Computed values

the gas-phase reaction Pb(NEt2)2 → PbH(NEt2) + EtN=CHMe was studied in r²SCAN-D4//PBE0-D3(BJ) (remark: not checked against measurements), where its heat of reaction at 298 K (ΔH, negative if exothermic) equals 84.1 kJ mol⁻¹. Within r²SCAN-D4//PBE0-D3(BJ), the gas-phase reaction Zr(NHEt)(NMe2)3 → Zr(NH2)(NMe2)3 + C2H4 (remark: not checked against measurements) is found to have a heat of reaction at 298 K (ΔH, negative if exothermic) of 71.9 kJ mol⁻¹. the gas-phase reaction Hf(NHEt)(NMe2)3 → Hf(NH2)(NMe2)3 + C2H4 was studied in ωB97M-V//PBE0-D3(BJ) (remark: not checked against measurements), where its heat of reaction at 298 K (ΔH, negative if exothermic) equals 65.0 kJ mol⁻¹, its ΔG$_{r}$ at 298 K and 1 bar equals 15 kJ mol⁻¹, its ΔG$_{r}$ at 500 K and 1 bar equals -22 kJ mol⁻¹ and its ΔG$_{r}$ at 700 K and 1 bar equals -59 kJ mol⁻¹. Within ωB97M-V//ωB97X-D3(BJ), the gas-phase protolysis Ir(C2H4)2Cp + HCl → Ir(C2H4)2Cl + CpH (remark: this method missed its lab check on transition metals' reaction enthalpies) is found to have a heat of reaction ΔH at 298 K of 122.5 kJ mol⁻¹, a reaction free energy ΔG at 100 °C and 1 bar of 106.9 kJ mol⁻¹, a reaction free energy ΔG at 200 °C and 1 bar of 102.8 kJ mol⁻¹, a reaction free energy ΔG at 300 °C and 1 bar of 98.8 kJ mol⁻¹ and a reaction free energy ΔG at 400 °C and 1 bar of 95.0 kJ mol⁻¹. the gas-phase abstraction Pt(MeCp)(CH3)3 + Cl → Pt(cyclo[C(CH2)CHCHCHCH])(CH3)3 + HCl was studied in r²SCAN-D4//ωB97X-D3(BJ) (remark: the same calculation in ωB97M-V missed its lab check on transition metals' reaction enthalpies), where its heat of reaction ΔH at 298 K equals -67.3 kJ mol⁻¹. the gas-phase reaction Hf(MeCp)2(CH3)2 + cyclo[NHSiH2NHSiH2] → Hf(cyclo[NSiH2NHSiH2])(MeCp)(CH3)2 + MeCpH (second reactant: a molecular model of a silazane ring of two Si; surface modeled: silicon nitride; MeCpH: 1-methylcyclopentadiene) was studied in PW6B95-D3(BJ)//ωB97X-D3(BJ) (remark: not checked against measurements; a structure keeps a stray imaginary mode), where its heat of reaction ΔH at 298 K equals 66.2 kJ mol⁻¹. the vapor-phase conversion of NbI$_{5}$ and Zn(C$_{2}$H$_{5}$)$_{2}$ into Nb(C$_{2}$H$_{5}$)I$_{4}$ and Zn(C$_{2}$H$_{5}$)I by exchange of ligands was studied in ωB97M-V//ωB97X-D3(BJ) (remark: not checked against measurements), where its heat of reaction ΔH at 298 K equals -81.4 kJ mol⁻¹, its reaction free energy ΔG at 100 °C and 1 bar equals -82.2 kJ mol⁻¹, its reaction free energy ΔG at 200 °C and 1 bar equals -82.8 kJ mol⁻¹, its reaction free energy ΔG at 300 °C and 1 bar equals -83.5 kJ mol⁻¹ and its reaction free energy ΔG at 400 °C and 1 bar equals -84.2 kJ mol⁻¹. the gas-phase reaction Al(C2H5)I2 → AlI2 + C2H5 was studied in r²SCAN-D4//PBE0-D3(BJ) (remark: not checked against measurements), where its ΔH$_{rxn}$ at 298 K equals 279.7 kJ mol⁻¹. Within r²SCAN-D4//PBE0-D3(BJ), the gas-phase reaction Ti(NEt2)4 + NH3 → Ti(NH2)(NEt2)3 + HNEt2 (remark: not checked against measurements) is found to have a heat of reaction at 298 K (ΔH, negative if exothermic) of -2.9 kJ mol⁻¹. the gas-phase reaction CH3CH(CH3)NCHCH3 → CH3CHNCHCH3 + CH3 was studied in ωB97M-V//PBE0-D3(BJ) (remark: not checked against measurements), where its ΔH$_{rxn}$ at 298 K equals 318.9 kJ mol⁻¹. the gas-phase reaction Al(iPr-amd)(C2H5)2 → Al(C2H5)2 + iPr-amd (iPr-amd: N,N'-diisopropylacetamidinate) was studied in r²SCAN+rVV10//PBE0-D3(BJ) (remark: not checked against measurements), where its ΔH$_{rxn}$ at 298 K equals 489.3 kJ mol⁻¹. Within ωB97M-V//PBE0-D3(BJ), the gas-phase reaction Ta(NtBu)(OiPr)3 → Ta(NtBu)(OH)(OiPr)2 + propene (remark: not checked against measurements) is found to have a heat of reaction at 298 K (ΔH, negative if exothermic) of 74.1 kJ mol⁻¹, a ΔG$_{r}$ at 298 K and 1 bar of 14 kJ mol⁻¹, a ΔG$_{r}$ at 500 K and 1 bar of -29 kJ mol⁻¹ and a ΔG$_{r}$ at 700 K and 1 bar of -72 kJ mol⁻¹.